DFT results

## N4 Sn3 (P31c)
DFT (PBEsol) results
lattice constant a: 9.106 Å
lattice constant c: 6.590 Å

## Ag, (001)-oriented film, thickness: approx. 8 Å
DFT (PBEsol) results
work function: 4.36 eV

## LiSrTiH6 (F-43m), neutral Sr vacancy, 36-atom cell, from the pure elements
DFT (PBE) results
remark: doubtful: it includes the strain energy of another functional's geometry
formation energy: 0.91 eV

## ordered Zr0.5Ti0.5Si2 (F222)
DFT (r2SCAN) results
lattice constant a: 4.951 Å
lattice constant b: 8.481 Å
lattice constant c: 8.776 Å